Simulation summary

La3Pd7Ge4 (lanthanum palladium germanide) in C2/m | DFT-r2SCAN | total magnetic moment per atom: 0.00 Bohr magnetons per atom
Hf2TlN (hafnium thallium nitride) in P63/mmc, (10-12) surface | DFT-r2SCAN | workfunction: 3.86 eV